Computed values

Within r²SCAN with spin–orbit coupling, hexagonal LaMg₄Cu [P6̄2m, no. 189] (DFT-r2SCAN optimised crystal structure) is found to have an areal ballistic conductance for transport normal to the (0001) plane of 0.578 ×10¹⁵ S/m², an areal ballistic conductance for transport normal to the (101̄0) plane of 0.246 ×10¹⁵ S/m², an areal ballistic conductance for transport normal to the (112̄0) plane of 0.249 ×10¹⁵ S/m² and an areal ballistic conductance for transport normal to the (101̄1) plane of 0.538 ×10¹⁵ S/m².
cubic Cu₂HfIn [Fm3̄m, no. 225] (DFT-r2SCAN optimised crystal structure) was studied in LAK, where its areal ballistic conductance for transport normal to the (001) plane equals 0.553 ×10¹⁵ S/m², its areal ballistic conductance for transport normal to the (110) plane equals 0.588 ×10¹⁵ S/m² and its areal ballistic conductance for transport normal to the (111) plane equals 0.630 ×10¹⁵ S/m².